Formula	Symmetry	System	Functional	Remark	Result
La4SbP2Se	P2/m	on the lattice of La4AsP2Se	LDA	-	density of states N(E) averaged over approximately E_F ± 0.2 eV 0.287 states/eV per atom
V5Ru4Pt	P4/mmm	-	BLYP	-	density of states N(E) averaged over approximately E_F ± 0.2 eV 1.524 states/eV per atom; spin polarisation near the Fermi level 36.72 %; highest spin magnetic moment among all atomic sites 0.958 μ_B
NbMnRuGa	F-43m	-4.5% biaxial strain in the (001) plane	TM	-	density of states N(E) averaged over approximately E_F ± 0.2 eV 0.715 states/eV per atom; ⟨v_F⟩ 2.234 10⁵ m/s; spin polarisation near the Fermi level -82.07 %; highest spin magnetic moment among all atomic sites 0.967 μ_B
Zn2InSb2	I4/mmm	-1.2% biaxial strain in the (110) plane	HSE12s	-	density of states N(E) averaged over approximately E_F ± 0.2 eV 0.305 states/eV per atom; energy difference ΔE with respect to the unstrained lattice 1.376 meV per atom; half-trace of the in-plane stress tensor (compression negative) -0.616 GPa
Ru2CuNiAl4	P4mm	-	GGA-PBEsol	-	density of states N(E) averaged over approximately E_F ± 0.2 eV 0.534 states/eV per atom; VRH shear modulus G 70.97 GPa; VRH Young's modulus 188.0 GPa; elastic tensor component C11 253.2 GPa; elastic tensor component C12 117.2 GPa; elastic tensor component C13 165.2 GPa
Mo3Fe	Pm-3n	-	r²SCAN+rVV10	-	density of states N(E) averaged over approximately E_F ± 0.2 eV 0.709 states/eV per atom; highest spin magnetic moment among all atomic sites 2.578 μ_B
InAl2BP4	Imm2	-	N12	doubtful: the average over energy may be far from the value at the Fermi level itself, and can even change the other way	density of states N(E) averaged over approximately E_F ± 0.2 eV 0.368 states/eV per atom
NiPtBi3	P21/m	-1.5% uniaxial strain along [001]	HSE06	-	density of states N(E) averaged over approximately E_F ± 0.2 eV 0.428 states/eV per atom; energy difference ΔE with respect to the unstrained lattice 0.104 meV per atom; stress along the uniaxial loading direction (positive for tension) -0.402 GPa
YbCo2Ga2	I4/mmm	-	HSE06	-	density of states N(E) averaged over approximately E_F ± 0.2 eV 0.484 states/eV per atom
CaFeIrGe2	I-4m2	-0.75% biaxial strain in the (100) plane	HSE06	-	density of states N(E) averaged over approximately E_F ± 0.2 eV 0.285 states/eV per atom; spin polarisation near the Fermi level 16.34 %; highest spin magnetic moment among all atomic sites 3.187 μ_B
TaHfW2	Fm-3m	-	HSEsol	-	density of states N(E) averaged over approximately E_F ± 0.2 eV 0.887 states/eV per atom; ⟨v_F⟩ 7.031 10⁵ m/s
YbRu3B2	P6/mmm	-	TPSS	-	density of states N(E) averaged over approximately E_F ± 0.2 eV 0.978 states/eV per atom